DFT results

rev-vdW-DF2 predicts that a bilayer of α-In2Se3 (fourfold side up) on α-In2Se3 (fourfold side down) midway between AbBcA BaCcB and AbBcA CbAaC stacking (notation starts at the bottom, capitals mark anions, charge added by symmetric dual gating, carriers thermalized at 300 K, structure kept fixed) (remark: not checked against measurements) has an electronic free energy relative to AbBcA BaCcB stacking with 3×10¹³ electrons per cm² of 23.58 meV per unit cell.